Calculated properties

Compound  Symmetry  Theory  E$_f$ [eV per atom]
BaNiP2  Cmcm  r2SCAN  -0.9